Crystal  Space group  Case  Functional  Remark  Result  experiment
copper  Fm3̄m  (110) plane strained biaxially by +0.5%  r2SCAN+D3(BJ)  -  density of states within about 0.2 eV of the Fermi energy 0.282 states/eV per atom; mean carrier speed at the Fermi energy 11.46 10⁵ m/s; direction-averaged ω_p 9.339 eV; orientationally averaged ρλ figure of merit 6.489 10⁻¹⁶ Ω m²; strain energy E_s 0.580 meV per atom; average of the two in-plane principal stresses (tension taken as positive) 1.569 GPa  unstrained Cu (Fm-3m): plasma energy 9.3 eV (bulk, Drude parameter)
ordered CuBr₁.₅Cl₀.₅  Pm  -  r2SCAN+D3(BJ)  doubtful  frequency of the lowest Γ-point optical mode (negative values denote imaginary frequencies) 47.60 cm-1  -
InGa₃Te₂S₂  P3m1  -  DFT (r2SCAN)  -  calculated band gap 0.29 eV  -
FePd₂Pt  Fmmm  -  optB86b-vdW  -  total magnetic moment per atom 1.02 μ_B/atom  -
ordered Zn₀.₅Hg₀.₅S  Pmn2₁  (001) plane strained biaxially by +1.5%  Stillinger-Weber (force field)  -  frequency of the lowest Γ-point optical mode (negative values denote imaginary frequencies) 30.54 cm-1  -
HfIr₂Cu  I4/mmm  -  PET-OMat-S (machine-learned potential)  -  G_Hill 67.10 GPa; Young's modulus (Voigt–Reuss–Hill average) 181.9 GPa; elastic stiffness coefficient c11 261.1 GPa; elastic stiffness coefficient c12 167.6 GPa; elastic stiffness coefficient c13 194.3 GPa; elastic stiffness coefficient c33 260.1 GPa  -
Ba₂N₂F  C2/c  (001) plane strained biaxially by -1%  PET-MAD-S 1.6 (machine-learned potential)  without LO-TO splitting  highest Γ-point phonon frequency 1323 cm-1  -
ordered In₀.₂₅Al₀.₇₅As  P3m1  -  rev-vdW-DF2  -  mean atomic volume 25.0 Å^3/atom  -
Ti2MoGeSi5  C2  -  PBEsol+DMFT  -  largest lasting magnetic moment of any d shell in the paramagnetic regime 0.087 μB; largest instantaneous d-shell magnetic moment 1.712 μB; quasiparticle mass enhancement 1.093  -
HfSi₇  Fm3̄m  -  PET-OMat-S (machine-learned potential)  without LO-TO splitting  highest Γ-point phonon frequency 312 cm-1  -
Ca₂NiPtN  P4/mmm  -  optB88-vdW  -  mean atomic volume 17.4 Å^3/atom  -
LuTi₂Ga₄  I4/mmm  ε_[001] = +2.4%, uniaxial  DFT (r2SCAN)  -  lattice parameter a 6.608 angstrom; cell parameter along the c axis 5.572 angstrom; volumetric mass density 7.502 g/cm3; mean NN distance 2.679 angstrom; d_min(Ga–first shell) 2.595 angstrom; largest Ga–ligand distance in the first coordination shell 2.961 angstrom  unstrained LuTi2Ga4 (YbMo2Al4 type, I4/mmm): a = 6.662, c = 5.484 Å